crystal, case, method, remark, adsorption energy before reaction (negative if bound) [eV], reaction energy (from the separated reactants to the separated products) [eV], "reaction energy (from the separated reactants to the adsorbed products, before desorption) [eV]", desorption energy of the gaseous product [eV]
H-covered Si(111), "reaction PH3(g) + H* → PH2* + H2(g) (exchange with a surface group; the two bonds swap partners) at a surface Si atom, 1.15 nm² cell", RPBE//r²SCAN+rVV10, not checked against measurements, 0.11, -0.04, -0.03, -0.01